Simulation summary

According to r²SCAN, VTaNbC$_{3}$ [C2] has a DOS within ~0.4 eV of E$_{F}$ of 0.454 states/eV per atom.
At the LDA level, CaTi$_{2}$O$_{4}$ [Cmcm] shows a DOS within ~0.4 eV of E$_{F}$ of 0.433 states/eV per atom.
At the TM level, HfZr3Ge4 [Cm] shows a DOS within ~0.4 eV of E$_{F}$ of 0.379 states/eV per atom.
According to HSE06, V$_{3}$Mo$_{3}$Al$_{2}$C$_{4}$ [P$\bar{3}$m1] has a DOS within ~0.4 eV of E$_{F}$ of 0.494 states/eV per atom.